Ga7BN8 (Cm, #8), vanadium at the Ga position by r2SCAN, against HSE06's band edges → donor level below the CBM 1.42 eV, deepest defect level measured from the nearest band edge 1.53 eV